Computed values

r2SCAN predicts that BeZn3O4 in I-42m, no. 121 (at 2.5 GPa) has a volume of 10 Å³ per atom. HSE06 predicts that CoPt3Al4 in R3, no. 146 (at 1.5 GPa) has a computed bandgap energy of 0.0 eV. optPBE-vdW gives Cs2AgTaSe4 in Fddd (+1% uniaxial strain along [010]) an E(ε) − E(0) of 0.151 meV/atom and a σ_uniaxial (tensile > 0) of 0.151 GPa. r2SCAN predicts that Sn2GeSi5 in Pm (remark: without LO-TO splitting) has a maximum zone-center phonon frequency (no LO-TO splitting) of 464 cm-1. r2SCAN+D3(BJ)-ATM gives MgLu2HfO6 in R-3, no. 148 a volume of 12 Å³ per atom. r2SCAN predicts that La2Au2S5O in P1, no. 1 (remark: doubtful) has an ε(0) of 17. r2SCAN+D3(BJ) predicts that K2ThI2Br4 in C2/m (remark: doubtful: the cell and its end members may not have kept one structure) has an E_mix (ref. K2ThI6 and K2ThBr6, both P-31m) of 0.405 meV/atom. r2SCAN+rVV10 gives MgCr2SnO6 in R3, no. 146 a net magnetic moment μ of 0.6 Bohr magnetons per atom.